DFT results

We ran ωB97M-V/SMD//B3LYP-D4 on the aqueous cleavage of the B-O bond of B(OH)F-OSi(OH)3 (a cluster model of borosilicate glass) by OH⁻ (3 further explicit waters, etchant at 1 mol/L, associative path) (remark: this method missed its lab check) and found that its contribution of the gas-phase electronic energy to Δ‡G at T = 25 °C is 27.8 kJ mol⁻¹, its continuum solvation contribution to the Gibbs energy of activation at 25 °C is 43.3 kJ mol⁻¹, its zero-point energy contribution to the Gibbs free energy of activation at 25 °C is -6.4 kJ mol⁻¹, its thermal enthalpy term ΔH‡_therm of the Gibbs energy of activation at 25 °C is 1.4 kJ mol⁻¹ and its activation entropy term −TΔS‡ at 25 °C is -2.2 kJ mol⁻¹.